With harmonic transition-state theory on rev-vdW-DF2, we obtain for the dissociation step *SiH(CH3)3 → *SiH(CH3)2 + *CH3 on F/Ir(111) with 11.6 F atoms per nm² already on the surface (1.03 nm² surface supercell) (remark: this method missed its lab check on clean surfaces' barriers; an adsorbed state may be short-lived; only an estimate, as no saddle converged; may be too fast, as any rise to the separated fragments isn't counted) a base-10 logarithm of the forward reaction rate constant in s⁻¹ at 200 °C of 5.2, a base-10 logarithm of the forward reaction rate constant in s⁻¹ at 300 °C of 6.2 and a base-10 logarithm of the forward reaction rate constant in s⁻¹ at 400 °C of 6.9.
Calculations on HCOOH* dissociation to COOH* and H* on the Rh(211) surface at a Cp precoverage of 1.7 nm⁻² (1.78 nm² surface supercell) with harmonic transition-state theory on rev-vdW-DF2 (remark: this method missed its lab check on clean surfaces' barriers; the barrier may be too high, as the path starts above the reactants' lowest state; the layer rearranges into a higher form than its reference, and a lower one may exist; the search may have missed a lower arrangement of the layer; the saddle is mainly another motion than the bond's breaking) yield a base-10 logarithm of the forward reaction rate constant in s⁻¹ at 200 °C of 7.9, a base-10 logarithm of the forward reaction rate constant in s⁻¹ at 300 °C of 8.6, a base-10 logarithm of the forward reaction rate constant in s⁻¹ at 400 °C of 9.2 and a log₁₀(k_−1/s⁻¹), reverse step, per site with θ = 1 for each reacting adsorbate, T = 300 °C of 1.7.
With harmonic transition-state theory on RPBE//rev-vdW-DF2, we obtain for the reaction SiHCl3* → SiCl3* + H* on Ni/Si-terminated NiSi(111) precovered with 1.9 (EtCp) per nm² (1.54 nm² cell) (remark: the saddle is mainly another motion than the bond's breaking; may be too fast, as any rise to the separated fragments isn't counted; the reactant is unbound in this method, so this means little) a base-10 logarithm of the forward reaction rate constant in s⁻¹ at 200 °C of 8.4, a base-10 logarithm of the forward reaction rate constant in s⁻¹ at 300 °C of 9.1 and a base-10 logarithm of the forward reaction rate constant in s⁻¹ at 400 °C of 9.5.
Calculations on the AlBr2Cl* → AlBrCl* + Br* step on Al-terminated D0₂₃-ZrAl3(110) with harmonic transition-state theory on rev-vdW-DF2 (remark: this method missed its lab check on barriers) yield a base-10 logarithm of the forward reaction rate constant in s⁻¹ at 200 °C of 12.1, a base-10 logarithm of the forward reaction rate constant in s⁻¹ at 300 °C of 12.2, a base-10 logarithm of the forward reaction rate constant in s⁻¹ at 400 °C of 12.2, a log₁₀(k_−1/s⁻¹), reverse step, per site with θ = 1 for each reacting adsorbate, T = 300 °C of 10.8 and a log10 of the reactive sticking coefficient at 300 °C of 0.0.
Calculations on the reaction MoCp(CO)(NO)* → Mo(CO)(NO)* + (Cp)* on Mo(111) with harmonic transition-state theory on r2SCAN+rVV10//rev-vdW-DF2 (remark: the same calculation in rev-vdW-DF2 missed its lab check on barriers; DFT didn't follow the whole path) yield a base-10 logarithm of the forward reaction rate constant in s⁻¹ at 200 °C of 1.6, a base-10 logarithm of the forward reaction rate constant in s⁻¹ at 300 °C of 3.7, a base-10 logarithm of the forward reaction rate constant in s⁻¹ at 400 °C of 5.1 and a log₁₀(k_−1/s⁻¹), reverse step, per site with θ = 1 for each reacting adsorbate, T = 300 °C of 2.2.
With harmonic transition-state theory on RPBE//rev-vdW-DF2, we obtain for the reaction H2* + I* → HI* + H* on Al-terminated θ-CuAl2(001) precovered with 6.8 I per nm² (1.46 nm² cell) (remark: the surface itself rearranges; the path may rise further; only an estimate, as no saddle converged) a log10(k_f/s⁻¹) at 200 °C, per site at unit coverages of 5.1, a log10(k_f/s⁻¹) at 300 °C, per site at unit coverages of 5.9, a log10(k_f/s⁻¹) at 400 °C, per site at unit coverages of 6.5 and a log₁₀(k_−1/s⁻¹), reverse step, per site with θ = 1 for each reacting adsorbate, T = 300 °C of 5.1.
With harmonic transition-state theory on optB88-vdW//rev-vdW-DF2, we obtain for the reaction Co(iPr-dad)2* → Co(CH3CH(CH3)NCHCNCH(CH3)CH3)(iPr-dad)* + H* on Co/Si-terminated CoSi(100) precovered with 2.6 CH3 per nm² (1.56 nm² cell, iPr-dad: 1,4-diisopropyl-1,4-diazabutadiene) (remark: the same calculation in rev-vdW-DF2 missed its lab check on clean surfaces' barriers; the program warned about an electronic state; may be too fast, as any rise to the separated fragments isn't counted) a base-10 logarithm of the forward reaction rate constant in s⁻¹ at 200 °C of 6.3, a base-10 logarithm of the forward reaction rate constant in s⁻¹ at 300 °C of 7.5 and a base-10 logarithm of the forward reaction rate constant in s⁻¹ at 400 °C of 8.4.
Calculations on the reaction CH2CHCHCH* → CHCHCHCH* + H* on Hf/N-terminated HfN(100) with harmonic transition-state theory on RPBE//rev-vdW-DF2 yield a base-10 logarithm of the forward reaction rate constant in s⁻¹ at 200 °C of 1.9, a base-10 logarithm of the forward reaction rate constant in s⁻¹ at 300 °C of 3.8, a base-10 logarithm of the forward reaction rate constant in s⁻¹ at 400 °C of 5.2 and a log₁₀(k_−1/s⁻¹), reverse step, per site with θ = 1 for each reacting adsorbate, T = 300 °C of 4.7.
Calculations on the reaction Ru(acac)3* → Ru(CH3C(O)CHC(CH2)O)(acac)2* + H* on Ru(10-15) precovered with 5.9 O per nm² (1.69 nm² cell, acac: acetylacetonate) with harmonic transition-state theory on r2SCAN+rVV10//rev-vdW-DF2 (remark: the same calculation in rev-vdW-DF2 missed its lab check on clean surfaces' barriers; the layer rearranges into a higher form than its reference, and a lower one may exist; the search may have missed a lower arrangement of the layer; may be too fast, as any rise to the separated fragments isn't counted) yield a base-10 logarithm of the forward reaction rate constant in s⁻¹ at 200 °C of 9.8, a base-10 logarithm of the forward reaction rate constant in s⁻¹ at 300 °C of 10.2, a base-10 logarithm of the forward reaction rate constant in s⁻¹ at 400 °C of 10.4 and a base-10 logarithm of the reaction probability per incident gas molecule at 300 °C, if not blocked by the layer of 0.0.
With harmonic transition-state theory on rev-vdW-DF2, we obtain for the reaction SiH3Cl* → SiH2Cl* + H* on Si-terminated TaSi2(10-12) precovered with 7.9 CH3 per nm² (1.53 nm² cell) (remark: this method missed its lab check on clean surfaces' barriers; the surface itself rearranges; an adsorbed state may be short-lived; it may split as it lands; the layer has a lower arrangement that the search missed) a base-10 logarithm of the forward reaction rate constant in s⁻¹ at 200 °C of 12.5, a base-10 logarithm of the forward reaction rate constant in s⁻¹ at 300 °C of 12.6 and a base-10 logarithm of the forward reaction rate constant in s⁻¹ at 400 °C of 12.7.
With harmonic transition-state theory on rev-vdW-DF2, we obtain for the surface reaction NiCl2(ads) → NiCl(ads) + Cl(ads) on Al/Ni-terminated NiAl(110) initially covered with CH3CH(CH2)CH3 at 3.2 per nm² (0.94 nm² surface supercell) (remark: this method missed its lab check on clean surfaces' barriers; it may split as it lands) a base-10 logarithm of the forward reaction rate constant in s⁻¹ at 200 °C of 9.0, a base-10 logarithm of the forward reaction rate constant in s⁻¹ at 300 °C of 9.8 and a base-10 logarithm of the forward reaction rate constant in s⁻¹ at 400 °C of 10.3.
Calculations on the reaction CCHCHCHCHC* → 2 CHCHC* on Si-terminated Mo5Si3(110) with harmonic transition-state theory on r2SCAN+rVV10//rev-vdW-DF2 (remark: the same calculation in rev-vdW-DF2 missed its lab check on barriers) yield a base-10 logarithm of the forward reaction rate constant in s⁻¹ at 200 °C of -4.5, a base-10 logarithm of the forward reaction rate constant in s⁻¹ at 300 °C of -1.4, a base-10 logarithm of the forward reaction rate constant in s⁻¹ at 400 °C of 0.8 and a log₁₀(k_−1/s⁻¹), reverse step, per site with θ = 1 for each reacting adsorbate, T = 300 °C of 3.2.
Calculations on the reaction WOCl4* + H* → WOCl3* + HCl* on Si-terminated tetragonal WSi2(112) precovered with 7.2 H per nm² (1.24 nm² surface supercell) with harmonic transition-state theory on RPBE//rev-vdW-DF2 (remark: the layer rearranges into a higher form than its reference, and a lower one may exist; the barrier may be too high, as the path starts above the reactants' lowest state; the barrier may be too low, as DFT didn't follow the whole path; DFT didn't follow the whole path; may be too fast, as any rise to the separated fragments isn't counted; further bonds break past the saddle) yield a log10(k_f/s⁻¹) at 200 °C, per site at unit coverages of -7.8, a log10(k_f/s⁻¹) at 300 °C, per site at unit coverages of -4.1 and a log10(k_f/s⁻¹) at 400 °C, per site at unit coverages of -1.5.
Calculations on the reaction Al(EtCp)(CH3)* → Al(CH3)* + (EtCp)* on Al/Ir-terminated IrAl(110) with harmonic transition-state theory on rev-vdW-DF2 (remark: this method missed its lab check on barriers; an adsorbate's ring lies on the surface, and has nearly left its metal) yield a base-10 logarithm of the forward reaction rate constant in s⁻¹ at 200 °C of 9.8, a base-10 logarithm of the forward reaction rate constant in s⁻¹ at 300 °C of 10.3 and a base-10 logarithm of the forward reaction rate constant in s⁻¹ at 400 °C of 10.7.
Calculations on the surface reaction AlHCl2_ads → AlHCl_ads + Cl_ads on RuAl(110), Al/Ru termination with harmonic transition-state theory on RPBE//rev-vdW-DF2 yield a base-10 logarithm of the forward reaction rate constant in s⁻¹ at 200 °C of 10.8, a base-10 logarithm of the forward reaction rate constant in s⁻¹ at 300 °C of 11.2, a base-10 logarithm of the forward reaction rate constant in s⁻¹ at 400 °C of 11.4, a log₁₀(k_−1/s⁻¹), reverse step, per site with θ = 1 for each reacting adsorbate, T = 300 °C of 10.4 and a log10 of the reactive sticking coefficient at 300 °C of 0.0.
With harmonic transition-state theory on rev-vdW-DF2, we obtain for the reaction CH2CHCH2* → CH2CHCH* + H* on Pt(111) (remark: this method missed its lab check on barriers) a base-10 logarithm of the forward reaction rate constant in s⁻¹ at 200 °C of 5.3, a base-10 logarithm of the forward reaction rate constant in s⁻¹ at 300 °C of 6.6, a base-10 logarithm of the forward reaction rate constant in s⁻¹ at 400 °C of 7.6 and a log₁₀(k_−1/s⁻¹), reverse step, per site with θ = 1 for each reacting adsorbate, T = 300 °C of 6.5.
With harmonic transition-state theory on optB88-vdW//rev-vdW-DF2, we obtain for Ta(NH3)I* isomerization to Ta(NH2)(HI)* on ε-TaN(10-11) (N termination) (remark: the same calculation in rev-vdW-DF2 missed its lab check on barriers; the path's real top is probably higher; only an estimate, as no saddle converged) a base-10 logarithm of the forward reaction rate constant in s⁻¹ at 200 °C of -3.8, a base-10 logarithm of the forward reaction rate constant in s⁻¹ at 300 °C of -1.0, a base-10 logarithm of the forward reaction rate constant in s⁻¹ at 400 °C of 1.0 and a lg(k_rev/s⁻¹) at 300 °C of 9.6.
With harmonic transition-state theory on RPBE//rev-vdW-DF2, we obtain for the reaction Al(CH3)F* → Al(CH3)* + F* on Al-terminated Ni2Al3(10-11) a base-10 logarithm of the forward reaction rate constant in s⁻¹ at 200 °C of 9.9, a base-10 logarithm of the forward reaction rate constant in s⁻¹ at 300 °C of 10.4, a base-10 logarithm of the forward reaction rate constant in s⁻¹ at 400 °C of 10.9 and a log₁₀(k_−1/s⁻¹), reverse step, per site with θ = 1 for each reacting adsorbate, T = 300 °C of 7.1.
With harmonic transition-state theory on RPBE//rev-vdW-DF2, we obtain for the reaction Ni(CH2CHCH)* → Ni* + CH2CHCH* on Ni-terminated δ-Ni2Si(100) (axes b < a < c) precovered with 8.6 SiCl per nm² (1.05 nm² surface supercell) (remark: the layer rearranges into a higher form than its reference, and a lower one may exist; the layer has a lower arrangement that the search missed; the barrier may be far too high, as the path may not begin at the reactant's lowest pose; the saddle has no imaginary mode on a rigid slab) a base-10 logarithm of the forward reaction rate constant in s⁻¹ at 200 °C of -13.2, a base-10 logarithm of the forward reaction rate constant in s⁻¹ at 300 °C of -8.7 and a base-10 logarithm of the forward reaction rate constant in s⁻¹ at 400 °C of -5.5.
With harmonic transition-state theory on rev-vdW-DF2, we obtain for the decomposition of Al(C2H5)3* to Al(C2H5)2* + C2H5* on PF3-covered Al/Rh-terminated RhAl(110) at 3.0 PF3/nm² (1.01 nm² surface supercell) (remark: this method missed its lab check on clean surfaces' barriers; a bond is so stretched that an adsorbate may be little more than its pieces; the layer rearranges into a higher form than its reference, and a lower one may exist; an adsorbed state may be short-lived; it may split as it lands; may be too fast, as any rise to the separated fragments isn't counted) a base-10 logarithm of the forward reaction rate constant in s⁻¹ at 200 °C of 10.3, a base-10 logarithm of the forward reaction rate constant in s⁻¹ at 300 °C of 10.6 and a base-10 logarithm of the forward reaction rate constant in s⁻¹ at 400 °C of 10.9.
With harmonic transition-state theory on r2SCAN+rVV10//rev-vdW-DF2, we obtain for the reaction Al(CH3CH(CH2)CH3)(Cp)* → Al(Cp)* + CH3CH(CH2)CH3* on Al/Cu-terminated η2-CuAl(001) (axes b < c < a) (remark: the same calculation in rev-vdW-DF2 missed its lab check on barriers) a base-10 logarithm of the forward reaction rate constant in s⁻¹ at 200 °C of 8.7, a base-10 logarithm of the forward reaction rate constant in s⁻¹ at 300 °C of 9.4, a base-10 logarithm of the forward reaction rate constant in s⁻¹ at 400 °C of 9.9 and a log₁₀(k_−1/s⁻¹), reverse step, per site with θ = 1 for each reacting adsorbate, T = 300 °C of 9.3.
With harmonic transition-state theory on optB88-vdW//rev-vdW-DF2, we obtain for the dissociation of SiH3N(CH3)2* into N(CH3)2* and SiH3* on the Si-terminated CoSi2(111) slab precovered by CO at 3.6 per nm² (1.12 nm² surface supercell) (remark: the same calculation in rev-vdW-DF2 missed its lab check on clean surfaces' barriers; a lower path may have been missed; may be too fast, as any rise to the separated fragments isn't counted) a base-10 logarithm of the forward reaction rate constant in s⁻¹ at 200 °C of 4.2, a base-10 logarithm of the forward reaction rate constant in s⁻¹ at 300 °C of 5.6 and a base-10 logarithm of the forward reaction rate constant in s⁻¹ at 400 °C of 6.5.